First-principles data

[r2SCAN-D4//PBE0-D3(BJ)] gas-phase reaction InCl2(OMe) → InCl(OMe) + Cl (remark: not checked against measurements): bond dissociation enthalpy (BDE) at 298 K = 351.9 kJ mol⁻¹
[PW6B95-D3(BJ)//ωB97X-D3(BJ)] the gas-phase protolysis SiH2Cl2 + HN(CH3)2 → SiHCl2N(CH3)2 + H2 (remark: the same calculation in ωB97M-V missed its lab check on activation energies): ΔH‡ (298 K, singlet path, vs. separated reactants) = 112.8 kJ mol⁻¹
[LAK on r2SCAN geometries] amorphous In-Ga oxide (In:Ga = 1:5), In atom (bonded to 6 O and 1 H; to 6 O without the defect; 2.29 Å from the defect) at interstitial H (charge -1; as H on metal; nearest metals Ga at 1.7 Å, In at 2.3 Å, Ga at 2.5 Å, In at 2.8 Å and In at 3.1 Å) (remark: such values missed their lab check, which had only other elements; a learned potential made the glass; usually not the lowest form at this charge): ¹¹⁵In quadrupole coupling C_Q (eQV_zz/h) = 186 MHz
[r2SCAN + T-matrix and Boltzmann transport] zinc-blende AlP (F-43m), N on P's site, neutral (remark: this method missed its lab check): number density of defects degrading the 300 K lattice thermal conductivity by 10% = 1.6e+19 per cm³, number density of defects degrading the 300 K lattice thermal conductivity by 50% = 3e+20 per cm³